Computed values

At the HSE06 hybrid DFT level, oxygen vacancy (V_O) close to the interface between amorphous Al2O3 and amorphous InGa3Zn2O8 (4.2 Å from interface 1 in a-Al2O3, coordinated by 4 Al) (remark: one site in one model; one charge is only metastable; a lower structure may be missing; this method missed its lab check; includes rebonding) shows a vertical level above valence band of amorphous InGa3Zn2O8 (charge +1 to +2) of 1.28 eV, a relaxation energy after the vertical transition (charge +1 to +2) of 3.12 eV and a mass-weighted displacement ΔQ between the charge states (+2/+1) of 12.0 amu^½ Å.